When monoclinic magnesium disulfate [C2] is calculated with DFT-HSE06, the calculated bandgap is 7.6 eV.
When tetragonal Na4MgMn3As4 [P-42m] is calculated with DFT-PBE, the net magnetic moment μ is 0.0 μB/atom.
When monoclinic Ra4SrUO8 [C2/m] is calculated with DFT-HSE06, the calculated bandgap is 3.5 eV.
We ran DFT-r2SCAN on rhombohedral AuPH [R-3m] and found that its net magnetic moment μ is 0.0 μB/atom.
When LaTiSbO6 [P312] is calculated with DFT-PBE, the cell volume per atom is 14 A^3/atom.
When tetragonal Bi2AcO4Cl [P4/mmm] is calculated with r²SCAN+rVV10, the cell volume per atom is 18 A^3/atom.
We ran DFT-PBE on orthorhombic Ca3La3Tl2N2 [Cmmm] and found that its ΔEf is -0.8 eV per atom.
We ran rev-vdW-DF2 on PdI2Br2 [Pbam] and found that its net magnetic moment μ is 0.0 μB/atom.
When tetragonal Sr2CuTaO6 [I4/m] is calculated with DFT-HSE06, the highest magnetic moment on any atom is 1.14 μ_B and the μ0M is 0.00 T.
We ran r²SCAN+rVV10 on hexagonal CsMn2Zn2Sb3 [P6_3/mmc] and found that its energy relative to competing phases is 50 meV/atom.
When orthorhombic CsCdAuS2 [Cccm] is calculated with r²SCAN+rVV10, the crystal density is 6.07 g/cc, the energy relative to competing phases is -25 meV/atom and the cohesive energy of the solid is 3.29 eV per atom.
When hexagonal Na6MgS4 [P6_3mc] (compare: mixture) is calculated with PBEsol against the same mixture, the ΔE vs. competing-phase mixture (PBEsol) is -4 meV/atom.
When hexagonal CsTaS3 [P6_3/mmc] is calculated with r²SCAN+rVV10, the bulk modulus is 26 GPa.
When monoclinic Na2La3O(BO3)3 [Cm] is calculated with DFT-r2SCAN, the ΔEf is -3.0 eV per atom.
When bct5 elemental silicon [I4/mmm] is calculated with DFT-PBE, the ΔEf is 0.3 eV per atom.
When Cs2V2HBr5 [Ama2] is calculated with r²SCAN+U, the cell volume per atom is 31 A^3/atom.